Computed values

crystal	method	remark	formation energy of a Ru vacancy, E_f^vac [eV]	energy of formation of a Ru self-interstitial [eV]
Ru self-diffusion along the (21-31) twin boundary in hcp Ru	r2SCAN meta-GGA	this method missed its lab check	1.42	1.77